Within r2SCAN, Ga2SiSe (I-42d) is found to have a crystal density of 4.42 g/cm³, an energy above the convex hull of competing phases of 37 meV/atom and a cohesion energy of 3.53 eV per atom.
Ti<sub>2</sub>S (#58) (wavelength: 633, thickness: 10) was studied in PBEsol, where its minimum plasma energy over polarizations equals 1.89 eV, its principal plasma energy ratio ħω_p,mid/ħω_p,max equals 0.78, its reflectance at 633 nm equals 56 %, its −ε<sub>1</sub>/ε<sub>2</sub> at 633 nm equals 0.00, its L* equals 79 and its CIELAB red–green component equals 0.00.
Within HSE06, ordered Sc<sub>1.5</sub>Al<sub>0.5</sub>N (#194) is found to have a computed energy gap of 0.00 eV.
The (021) facet of ZrRhCu (#63) was studied in PBEsol, where its work function φ equals 3.57 eV.
Within Boltzmann equation in r2SCAN, Cd<sub>2</sub>OS (#122) is found to have a wave-like tunneling fraction of the lattice thermal conductivity at 300 K from the Boltzmann transport equation with r2SCAN of 2.47 %, a κ<sub>ph</sub> anisotropy ratio (max/min, 300 K, r2SCAN-BTE) of 1.09, a smallest eigenvalue of the κ<sub>L</sub> tensor at 300 K (r2SCAN-BTE) of 4.96 W/mK, an average phonon linewidth-to-frequency ratio at 300 K from the Boltzmann transport equation with r2SCAN of 1.26 % and an average κ<sub>L</sub> (r2SCAN, 300 K) of 5.25 W/mK.
The (102) facet of BiOS (#139) was studied in r2SCAN+rVV10, where its surface energy σ equals 0.66 J/m^2.
Cd2OTe (I-42d) was studied in Boltzmann equation in r2SCAN, where its wave-like tunneling fraction of the lattice thermal conductivity at 300 K from the Boltzmann transport equation with r2SCAN equals 4.00 % and its average phonon linewidth-to-frequency ratio at 300 K from the Boltzmann transport equation with r2SCAN equals 2.00 %.
The (100) facet of RbBiSiS<sub>4</sub> (#14) was studied in r2SCAN (remark: perhaps lowered by a distortion), where its surface energy σ equals 0.22 J/m^2.